Computed values

Y2GaSn [Amm2]; r2SCAN meta-GGA; intensity reflection coefficient at 450 nm: 41 %; intensity reflection coefficient at 550 nm: 43 %; intensity reflection coefficient at 633 nm: 42 %; intensity reflection coefficient at 650 nm: 42 %
MgBi2 [Cmcm]; r2SCAN+rVV10; intensity reflection coefficient at 450 nm: 67 %; intensity reflection coefficient at 550 nm: 74 %; intensity reflection coefficient at 633 nm: 76 %; intensity reflection coefficient at 650 nm: 76 %
Ru5CuSi4 [P4/mmm]; r2SCAN meta-GGA; intensity reflection coefficient at 450 nm: 41 %; intensity reflection coefficient at 550 nm: 42 %; intensity reflection coefficient at 633 nm: 49 %; intensity reflection coefficient at 650 nm: 50 %
La2ScPd4Al3 [P-4m2]; r2SCAN meta-GGA; intensity reflection coefficient at 450 nm: 43 %; intensity reflection coefficient at 550 nm: 55 %; intensity reflection coefficient at 633 nm: 58 %; intensity reflection coefficient at 650 nm: 59 %
YAuGa4 [Cmcm]; r2SCAN meta-GGA; intensity reflection coefficient at 450 nm: 65 %; intensity reflection coefficient at 550 nm: 64 %; intensity reflection coefficient at 633 nm: 65 %; intensity reflection coefficient at 650 nm: 65 %
BaGa2Sn2 [I4/mmm]; r2SCAN meta-GGA; intensity reflection coefficient at 450 nm: 63 %; intensity reflection coefficient at 550 nm: 60 %; intensity reflection coefficient at 633 nm: 60 %; intensity reflection coefficient at 650 nm: 60 %
Mg4CuAu5 [P4/mmm]; r2SCAN meta-GGA; intensity reflection coefficient at 450 nm: 79 %; intensity reflection coefficient at 550 nm: 83 %; intensity reflection coefficient at 633 nm: 85 %; intensity reflection coefficient at 650 nm: 86 %
Sc5PS5 [C2/m]; r2SCAN meta-GGA; intensity reflection coefficient at 450 nm: 24 %; intensity reflection coefficient at 550 nm: 18 %; intensity reflection coefficient at 633 nm: 12 %; intensity reflection coefficient at 650 nm: 10 %
Y2HfIr4Ge3 [P-4m2]; r2SCAN meta-GGA; intensity reflection coefficient at 450 nm: 46 %; intensity reflection coefficient at 550 nm: 42 %; intensity reflection coefficient at 633 nm: 43 %; intensity reflection coefficient at 650 nm: 44 %
Zr3Ge2 [P4/mbm]; r2SCAN meta-GGA; intensity reflection coefficient at 450 nm: 44 %; intensity reflection coefficient at 550 nm: 48 %; intensity reflection coefficient at 633 nm: 48 %; intensity reflection coefficient at 650 nm: 47 %
BaMgRhAl2 [P4/mmm]; r2SCAN meta-GGA; intensity reflection coefficient at 450 nm: 49 %; intensity reflection coefficient at 550 nm: 44 %; intensity reflection coefficient at 633 nm: 42 %; intensity reflection coefficient at 650 nm: 42 %
Sc3Rh3GeAs2 [P-62m]; r2SCAN meta-GGA; intensity reflection coefficient at 450 nm: 45 %; intensity reflection coefficient at 550 nm: 43 %; intensity reflection coefficient at 633 nm: 42 %; intensity reflection coefficient at 650 nm: 43 %